Computed values

r2SCAN+rVV10 gives the gallium aluminum sulfide GaAlS3 in Cc a maximum eigenvalue of the hole effective-mass tensor of 6.12 m₀, an energy separation to the next band at the valence band maximum of 0.84 eV, a minimum energy separation to the next conduction band for states near the CBM of 0.14 eV and a minimum energy spacing between the highest and second-highest valence bands near the band edge of 0.53 eV. r2SCAN+rVV10 gives ZrSe2Cl2 in C2/m a maximum eigenvalue of the hole effective-mass tensor of 34.52 m₀, an energy separation to the next band at the valence band maximum of 0.87 eV, a minimum energy separation to the next conduction band for states near the CBM of 0.25 eV, a minimum energy spacing between the highest and second-highest valence bands near the band edge of 0.68 eV, an electron mass mn* along the lightest direction parallel to the layers of 0.29 m₀ and a conduction-band effective mass ratio in the layer plane (heaviest to lightest direction) of 7.1.